1. ZrPd5Ge (P4/mmm): r2SCAN ρλ along the worst axis 40.8 ×10⁻¹⁶ Ω m²
2. Fe$_{3}$Ir$_{5}$ (Cmmm): r2SCAN ρλ along the worst axis 14.9 ×10⁻¹⁶ Ω m²